DFT results

| crystal | system | functional | remark | result |
|---|---|---|---|---|
| interstitial oxygen near the interface between amorphous Al2O3 and the underlying amorphous InGaZn4O7 | 4.4 Å into the amorphous Al2O3 from interface 1, bonded to 3 Al at charge +2, bonded to 4 Al at charge -2 | HSE06 hybrid DFT | one site in one model; a metastable level; the glass itself may hold the carrier; this method missed its lab check | defect level (-1/-2) above EV of a-InGaZn4O7 0.82 eV; (-1/-2) charge transition level below the CBM of amorphous InGaZn4O7 1.66 eV; defect level (-1/-2) above EV of a-Al2O3 0.79 eV; (-1/-2) charge transition level below the CBM of amorphous Al2O3 4.65 eV |
| tungsten substituting for zinc together with added hydrogen near the amorphous HfO2/amorphous InGaZn4O7 interface | 0.3 Å into the amorphous HfO2 from interface 1 | HISS | one site in one model; the glass itself may hold the carrier; the passivant doesn't stay bonded at the defect; includes a wider rearrangement of the stack; the same calculation in HSE06 missed its lab check | defect level (+5/+4) above EV of a-InGaZn4O7 3.14 eV |